Simulation summary

formula  space group  system  theory  remark  result  experimental value
As1 Cs1 Na2 O4  I-42m  -  TASK  -  computed bandgap energy 5.87 eV  -
B3 C5 U4  Pmm2  +1.2% [100] uniaxial strain  DFT (PBEsol)  -  V/N 11.3 A^3/atom  -
Co9 Ni1 Ta2  P4/mmm  -  HSE06 hybrid DFT  -  V/N 12.1 A^3/atom  -
Al4 Cu1 Ni1 Rh2  Amm2  -  DFT (PBEsol)  -  DOS within ~0.2 eV of E_F 0.381 states/eV per atom; Hill-averaged shear modulus G_H 78.54 GPa; aggregate Young's modulus Y (VRH) 205.7 GPa; polycrystalline Poisson's ratio ν (Hill average) 0.310; polycrystalline longitudinal sound velocity 6.344 km s⁻¹; transverse acoustic velocity v_T in polycrystalline form 3.331 km s⁻¹  -
Au5 Bi1 Ni1  P4/mmm  -  HISS  -  computed bandgap energy 0.00 eV  -
K3Rb3H4Br2  C2  -  DFT (PBEsol)  -  computed bandgap energy 3.40 eV  -
CrN  I4/mmm  -2% uniaxial strain along [100]  DFT (PBEsol)  -  total magnetic moment per atom 0.00 Bohr magnetons per atom  -
Cs2 Pd1 S2  Cmc2_1  (100)-plane biaxial strain: -2.4%  PET-OMat-S (machine-learned potential)  -  energy relative to the unstrained structure 7.064 meV/atom; average in-plane stress (σ_xx + σ_yy)/2 (tensile > 0) -1.598 GPa  -
Fe3CoMnNi  P4mm  -  rMS-RPBEl  -  total magnetic moment per atom 1.92 Bohr magnetons per atom  -
Bi1 Mn1 Pd5  P4/mmm  collinear up-up-down state  DFT (PBEsol)  doubtful  relative total energy (ferromagnetic start = 0) 40.39 meV per Mn atom  -
Al1 Ga2 In3 P6  Pm  +2.25% shear deformation between [010] and [100]  DFT (PBEsol)  -  CBM effective mass 0.10 m_e  -
CaZn2O3  Immm  -  r2SCAN meta-GGA  -  transverse acoustic velocity v_T in polycrystalline form 3.273 km s⁻¹; Debye temperature from elastic constants 483.8 K  -
CH4N2Se  P4/nmm  at 1 GPa  r²SCAN+D3(BJ)  -  orientationally averaged effective hole mass (harmonic average) 1.667 m_e  -
Fe1 In1 Sc3  Pm-3m  -  PET-OMat-S (machine-learned potential)  -  ΔH_f -0.07 eV per atom  -
tin(IV) sulfide  P-6m2  -  DFT-LDA  -  computed min. direct gap 0.264 eV  SnS2 (CdI2 type (C6), P-3m1): smallest direct gap = 2.88 eV (direct transition, optical absorption)
Pb1 Te4 Zn3  I-42m  -  DFT (PBEsol)  -  ΔH_f -0.26 eV per atom  -